Computed values

formula, space group, case, functional, result, expt.
CaWO4, I41/a, temperature: 300, "Boltzmann equation in PET-MAD, on a structure that the potential relaxed and DFT didn't", "mean lattice thermal conductivity at 300 K by the Boltzmann equation in a learned potential 2.74 W/(m K); lattice thermal conductivity in its best direction at 300 K by the Boltzmann equation in a learned potential 2.88 W/(m K); lattice thermal conductivity in its worst direction at 300 K by the Boltzmann equation in a learned potential 2.46 W/(m K); ratio of the best direction's lattice thermal conductivity to the worst's at 300 K by the Boltzmann equation in a learned potential 1.17; mean lattice thermal conductivity with one isotope of each element at 300 K by the Boltzmann equation in a learned potential 2.75 W/(m K); mean width of the phonons, as a share of their frequency, at 300 K by the Boltzmann equation in a learned potential 2.89 %", thermal conductivity 4.6 W/(m K) (single crystal)
B2 OsAl, -, -, r2SCAN, shear modulus 133 GPa; Young's modulus 340 GPa, -
BaMg₂Sb₂, #164, -, r²SCAN+rVV10, net moment 0.0 μB per atom, -
La3MgO, Pm-3m, -, r2SCAN, volume 27 Å³ per atom, -